First-principles data

According to r²SCAN-D4/SMD//B3LYP-D4, OH⁻-mediated Si–O bond scission in the SiO2 model cluster Si(OH)F2-OSi(OH)3 in water (with 3 extra explicit water molecules and 1 M etchant, via an associative route) (remark: this method missed its lab check; the change with temperature is unreliable) has a log10 of the pseudo-first-order Eyring rate constant per bond in s⁻¹ at 80 °C and 1 mol/L etchant of 5.3.

According to PBE0-D3(BJ)/SMD//B3LYP-D4, the reaction in which HF, acting with the H3O⁺ cation, splits the Y–O bond of Y(OH)2(H2O)–OSi(OH)3 (a cluster model of yttrium silicate) in water (with 3 extra waters treated explicitly, 1 mol L⁻¹ preassembled etchant, metal first coordinates the incoming group) (remark: this method missed its lab check; the change with temperature is unreliable; the metal has fewer neighbors than in many solids, so may react far more easily than its film; the metal may hold too few waters; ωB97M-V's barriers on metals are below measured ones; forms with a further bridge, which can be much lower, were left out) has a base-10 logarithm of the per-bond Eyring rate in s⁻¹ at 80 °C and a pre-associated etchant concentration of 1 mol L⁻¹ of 6.9.

At the ωB97M-V/C-PCM//B3LYP-D4 level, the Si-F cleavage reaction between the OH⁻ anion and halogen-etched silicon in aqueous media (cluster model: Si(SiH3)3-F) (with 2 extra explicit water molecules and 1 M etchant, via an associative route) (remark: this method missed its lab check; the change with temperature is unreliable; rough, as its top isn't a saddle) shows a log10 of the pseudo-first-order Eyring rate constant per bond in s⁻¹ at 80 °C and 1 mol/L etchant of 5.7.

At the PBE0-D3(BJ)/SMD//B3LYP-D4 level, the reaction [GeF4–F]⁻(aq) + H2O (Ge–F bond scission) (in neat water with 3 additional explicit waters, associative route) (remark: this method missed its lab check; the change with temperature is unreliable) shows a log10 of the Eyring rate constant per bond (s⁻¹) in pure water at 80 °C of 4.6 and a log10 of the Eyring rate constant per bond (s⁻¹) in pure water at 160 °C of 6.1.

According to LC-ωPBE-D3(BJ)/SMD//B3LYP-D4, Si–Si bond rupture in aqueous medium with HF2⁻ as the etching species (silicon represented by the cluster Si(SiH3)(OH)F–SiH3) (with 3 extra explicit water molecules and 1 M etchant, via an associative route) (remark: this method missed its lab check; the change with temperature is unreliable) has a log10 of the pseudo-first-order Eyring rate constant per bond in s⁻¹ at 80 °C and 1 mol/L etchant of 0.2.

According to PBE0-D3(BJ)/SMD//B3LYP-D4, acid hydrolysis of the Ga–As bond in the GaAs cluster model GaCl2(H2O)-AsH2 by aqueous H3O⁺ (hydrolysis in 1 M etchant with 3 extra explicit solvent waters) (remark: this method missed its lab check; the change with temperature is unreliable; the metal has fewer neighbors than in many solids, so may react far more easily than its film; the metal may hold too few waters; ωB97M-V's barriers on metals are below measured ones) has a log10 of the pseudo-first-order Eyring rate constant per bond in s⁻¹ at 80 °C and 1 mol/L etchant of 3.7 and a log10 of the pseudo-first-order Eyring rate constant per bond in s⁻¹ at 160 °C and 1 mol/L etchant of 3.4.

According to ωB97M-V/C-PCM//B3LYP-D4, F⁻-induced Si–N bond scission in SiF3-NHSiH3 (a cluster representing silicon nitride) in water (with 3 extra explicit water molecules and 1 M etchant, via an associative route) (remark: this method missed its lab check; the change with temperature is unreliable; ωB97M-V's Si-N barriers are far below those from measured etch rates) has a log10 of the pseudo-first-order Eyring rate constant per bond in s⁻¹ at 80 °C and 1 mol/L etchant of 5.4.

According to r²SCAN-D4/SMD//B3LYP-D4, the aqueous cleavage of the Hf-O bond of Hf(OH)3-OY(OH)2(H2O) (a cluster model of doped or mixed HfO2) by HF with H3O⁺ (with 3 extra waters treated explicitly, 1 mol L⁻¹ preassembled etchant, metal first coordinates the incoming group) (remark: this method missed its lab check; the change with temperature is unreliable; the metal has fewer neighbors than in many solids, so may react far more easily than its film; the metal may hold too few waters; ωB97M-V's barriers on metals are below measured ones; forms with a further bridge, which can be much lower, were left out) has a base-10 logarithm of the per-bond Eyring rate in s⁻¹ at 80 °C and a pre-associated etchant concentration of 1 mol L⁻¹ of 7.2.

According to r²SCAN-D4/SMD//B3LYP-D4, the aqueous cleavage of the Si-O bond of Si(CH2SiH3)(OH)2-OSiH3 (a cluster model of a low-k film or a silane's monolayer) by acid hydrolysis with H3O⁺ (with 3 extra explicit water molecules and 1 M etchant, via an associative route) (remark: this method missed its lab check; the change with temperature is unreliable; probably too high, as the hydronium must stay beside the bond) has a log10 of the pseudo-first-order Eyring rate constant per bond in s⁻¹ at 80 °C and 1 mol/L etchant of -3.0 and a log10 of the pseudo-first-order Eyring rate constant per bond in s⁻¹ at 160 °C and 1 mol/L etchant of -2.0.

At the LC-ωPBE-D3(BJ)/SMD//B3LYP-D4 level, Si–O bond scission in aqueous SiF3-OSiH3, a molecular model of SiO2, by H2O with the aid of NH3 (with 3 extra explicit water molecules and 1 M etchant, via an associative route) (remark: this method missed its lab check; the change with temperature is unreliable) shows a log10 of the pseudo-first-order Eyring rate constant per bond in s⁻¹ at 80 °C and 1 mol/L etchant of 4.6.

At the DLPNO-CCSD(T)/CBS//B3LYP-D4 plus ωB97M-V/SMD solvation level, neutral Si–O bond hydrolysis in Si(OSiH3)2(OH)–OSiH3 (SiO2 cluster model) in water (in neat water with 3 additional explicit waters, associative route) (remark: this method missed its lab check; the change with temperature is unreliable) shows a log10 of the Eyring rate constant per bond (s⁻¹) in pure water at 80 °C of -2.7 and a log10 of the Eyring rate constant per bond (s⁻¹) in pure water at 160 °C of -1.7.

At the r²SCAN-D4/SMD//B3LYP-D4 level, the aqueous cleavage of the Si-H bond of SiH(SiH3)2-H (a cluster model of silicon) by HO2⁻ (keeping its O-O bond) (with 3 extra explicit water molecules and 1 M etchant, via an associative route) (remark: this method missed its lab check; the change with temperature is unreliable) shows a log10 of the pseudo-first-order Eyring rate constant per bond in s⁻¹ at 80 °C and 1 mol/L etchant of 3.2.

At the LC-ωPBE-D3(BJ)/SMD//B3LYP-D4 level, Si–Ge scission by OH⁻(aq) in SiGe underneath its native oxide (cluster model: Si(OSiH3)2(GeH3)-GeH3) (with 3 extra explicit water molecules and 1 M etchant, via an associative route) (remark: this method missed its lab check; the change with temperature is unreliable; ωB97M-V's barriers for Ge and SiGe are far above those from measured etch rates) shows a log10 of the pseudo-first-order Eyring rate constant per bond in s⁻¹ at 80 °C and 1 mol/L etchant of 4.9.

According to PBE0-D3(BJ)/SMD//B3LYP-D4, HF-induced Ti–N bond rupture in the oxidized titanium nitride surface model Ti(OH)3-NHTi(OH)3 under aqueous conditions (3 additional explicit H₂O, etchant at 1 mol L⁻¹, path starting with binding of the new group at the metal center) (remark: this method missed its lab check; the change with temperature is unreliable; the metal has fewer neighbors than in many solids, so may react far more easily than its film; the metal may hold too few waters; ωB97M-V's barriers on metals are below measured ones; forms with a further bridge, which can be much lower, were left out) has a log10 of the pseudo-first-order Eyring rate constant per bond in s⁻¹ at 80 °C and 1 mol/L etchant of 10.6.

At the r²SCAN-D4/SMD//B3LYP-D4 level, the aqueous cleavage of the Si-Br bond of Si(SiH3)3-Br (a cluster model of silicon after a halogen's etch) by water (3 further explicit waters, in pure water, associative path) (remark: this method missed its lab check; the change with temperature is unreliable; rough, as its top isn't a saddle) shows a log10 of the Eyring rate constant per bond (s⁻¹) in pure water at 80 °C of 8.0 and a log10 of the Eyring rate constant per bond (s⁻¹) in pure water at 160 °C of 7.7.

At the LC-ωPBE-D3(BJ)/SMD//B3LYP-D4 level, the aqueous cleavage of the Sn-O bond of Sn(OH)3-OIn(OH)2(H2O) (a cluster model of an oxide of In, Ga, Zn or Sn, such as IGZO or ITO) by H3PO4 (3 further explicit waters, etchant at 1 mol/L, a path on which the metal first binds the new group) (remark: this method missed its lab check; the change with temperature is unreliable; the metal has fewer neighbors than in many solids, so may react far more easily than its film; the metal may hold too few waters; ωB97M-V's barriers on metals are below measured ones; forms with a further bridge, which can be much lower, were left out) shows a log10 of the pseudo-first-order Eyring rate constant per bond in s⁻¹ at 80 °C and 1 mol/L etchant of 2.3 and a log10 of the pseudo-first-order Eyring rate constant per bond in s⁻¹ at 160 °C and 1 mol/L etchant of 4.2.